DFT results

Co₃Ni₂Si₁₀ (space group R3̄m, no. 166), -2.4% equibiaxial strain in (112̄0)
functional: DFT (PBE)
N(E) within ~0.4 eV of E_F: 0.239 states/eV per atom
strain energy: 15.63 meV atom⁻¹
average in-plane stress (σ_xx + σ_yy)/2 (tensile > 0): -8.398 GPa

Sb₂SeTe₂, 2D sheet, uniaxial Δa/a_0 = +3% at fixed transverse dimensions, with a the shortest lattice vector
functional: DFT (PBEsol)
electron effective mass m*: 0.10 m0

AgCuAl (space group R3m, no. 160), lattice fixed to that of AgCuIn
functional: DFT (PBE)
remark: doubtful
N(E) within ~0.2 eV of E_F: 0.335 states/eV per atom

Fe₂W Laves phase, sheared by +1.2% between the [0001] and [11̄00] axes
functional: DFT (PBEsol)
remark: doubtful
N(E) within ~0.4 eV of E_F: 1.168 states/eV per atom
near-E_F spin polarization: 6.57 %
largest on-site spin moment: 1.025 μB
strain energy: 0.698 meV atom⁻¹
shear stress: 1.572 GPa

LiCrMn₃O₈ (space group P1̄, no. 2)
functional: DFT (PBEsol)
cell parameter a: 5.615 Å
lattice parameter b: 5.627 Å
lattice parameter c: 5.956 Å
calculated density: 4.246 g/cm³
average nearest-neighbour interatomic distance: 1.919 Å

MnGaGe (space group P4/nmm, no. 129), -0.5% equibiaxial strain in (100)
functional: DFT (PBE)
N(E) within ~0.2 eV of E_F: 0.586 states/eV per atom
largest on-site spin moment: 1.855 μB
strain energy: 0.311 meV atom⁻¹
average in-plane stress (σ_xx + σ_yy)/2 (tensile > 0): -0.643 GPa
lab value: unstrained MnGaGe (Cu2Sb type, P4/nmm): ordered moment 1.66 μB (for Mn, M(I) site)

LiBiO2 (space group R-3m)
functional: BLYP
electron effective mass m*: 0.36 m0

B2 IrAl
functional: DFT (PBE)
B_0: 232 GPa

LaRh₂InBi (space group I4mm, no. 107)
functional: PET-OMat-S (machine-learned potential)
elastic constant C44: 20.04 GPa
Poisson's ratio (Voigt–Reuss–Hill average): 0.398
polycrystalline longitudinal elastic wave velocity v_l: 3.301 km s⁻¹
polycrystalline transverse sound velocity: 1.360 km s⁻¹
Θ_D (elastic): 159.8 K

ordered In₀.₅Ga₁.₅O₃ (space group Cm, no. 8), +1% equibiaxial strain in (001)
functional: GFN1-xTB (tight binding)
strain energy: 1.720 meV atom⁻¹
average in-plane stress (σ_xx + σ_yy)/2 (tensile > 0): 2.287 GPa

SiO₂ (space group P2₁3, no. 198)
functional: HSE06@PBE
calculated E_gap: 7.50 eV
lab value: SiO2 (phase not stated): band gap 9.0 eV (indirect)

Ga₂AlP₃ (space group P3m1, no. 156), uniaxially strained by +2.4% along [11̄00]
functional: HSE06@PBE
calculated E_gap: 2.14 eV

Cd3ZnSe4 (space group P3m1), -0.75% biaxial strain in the (0001) plane
functional: DFT (PBEsol)
electron effective mass m*: 0.06 m0

GeScBiTe₄ (space group Cmme, no. 67)
functional: PET-OMat-S (machine-learned potential)
VRH shear modulus G: 22.69 GPa
E_VRH: 58.01 GPa
frequency of the highest optical mode at Γ in the computed cell: 228.0 cm^-1
total-energy difference E − E(ordered I4̄m2): -6.298 meV atom⁻¹
Poisson's ratio (Voigt–Reuss–Hill average): 0.278
polycrystalline longitudinal elastic wave velocity v_l: 3.454 km s⁻¹

ScSbTe₃ (space group C2/m, no. 12)
functional: PBE+D3(BJ)
enthalpy of formation: -0.60 eV per atom

ordered MgGe₀.₅Si₀.₅O₃ (space group R3, no. 146)
functional: SevenNet-0 (machine-learned potential)
frequency of the lowest Γ-point optical mode (negative values denote imaginary frequencies): 222.7 cm^-1

YSc₂N₃ (space group P3̄m1, no. 164), uniaxially strained by +0.8% along [11̄00]
functional: DFT (PBE)
cell parameter a: 3.309 Å
lattice parameter c: 8.040 Å
calculated density: 4.834 g/cm³
average nearest-neighbour interatomic distance: 2.310 Å
shortest Y–neighbor distance in the first coordination shell: 2.389 Å
distance from Y to its farthest first-shell neighbor: 2.397 Å

LaBiAl₂O₆ (space group R32, no. 155)
functional: DFT-LDA
electron effective mass m*: 0.31 m0

Zn₂NCl (space group P3m1, no. 156), under biaxial strain of +2% in the (0001) plane, other dimensions fixed
functional: DFT-LDA
frequency of the lowest Γ-point optical mode (negative values denote imaginary frequencies): 77.84 cm^-1

rock-salt HfC (space group Fm3̄m, no. 225), +2% equibiaxial strain in (001)
functional: PET-OMAD-S (machine-learned potential)
V/N: 12.7 Å³ per atom

PdRuSi2 (space group Pmc21)
functional: SevenNet-l3i5 (machine-learned potential)
remark: without LO-TO splitting
highest-frequency Γ mode without LO–TO splitting: 389 cm^-1

Li₂CuGe (space group F4̄3m, no. 216)
functional: PBE+D3
N(E) within ~0.2 eV of E_F: 0.252 states/eV per atom
average v_F: 9.484 10⁵ m/s
orientationally averaged unscreened plasma frequency: 6.982 eV
directionally averaged resistivity–mean free path product: 9.802 10⁻¹⁶ Ω m²

ordered Sn₀.₁₂₅Si₀.₈₇₅ (space group P4̄3m, no. 215)
functional: AM05
remark: without LO-TO splitting
highest-frequency Γ mode without LO–TO splitting: 474 cm^-1

TiGe (space group P6₃/mmc, no. 194)
functional: MACE-MPA-0 (machine-learned potential)
VRH shear modulus G: 24.11 GPa
E_VRH: 66.50 GPa

TaNbN2 (space group Pmm2)
functional: DFT (PBE)
enthalpy of formation: -1.16 eV per atom

TiNb (space group R-3m)
functional: r2SCAN meta-GGA
remark: doubtful: it includes the strain energy of another functional's geometry
enthalpy of formation: 0.17 eV per atom

InB₃N₄ (space group P3m1, no. 156)
functional: RPBE
remark: doubtful: it includes the strain energy of another functional's geometry
enthalpy of formation: -0.05 eV per atom

Mg3B5C (space group Amm2), -2.4% biaxial strain in the (010) plane
functional: AM05
N(E) within ~0.2 eV of E_F: 0.149 states/eV per atom

PbSn2Se3 (space group P-3m1), -4.5% uniaxial strain along [0001], other dimensions held
functional: DFT (PBEsol)
strain energy: 14.06 meV atom⁻¹
uniaxial stress (+ tensile, − compressive): -3.732 GPa

Si₇C (space group Amm2, no. 38)
functional: DFT (PBE)
V/N: 17.7 Å³ per atom

spinel MgRh₂O₄ (space group Fd3̄m, no. 227), +1% equibiaxial strain in (111)
functional: DFT (PBEsol)
strain energy: 1.598 meV atom⁻¹
average in-plane stress (σ_xx + σ_yy)/2 (tensile > 0): 2.534 GPa

NbNi2Ga (space group P4/mmm)
functional: DFT (PBEsol)
V/N: 12.8 Å³ per atom